- amorphous InGaZnO4 (cooled at 3 K/ps), O atom (bonded to 1 Ga and 2 Zn at 1.85 to 2.07 Å), defect-free, quenched sample 5: HSE06 on r²SCAN geometries (remark: such values missed their lab check; a learned potential made the glass) quadrupole coupling C_Q of ¹⁷O 4.86 MHz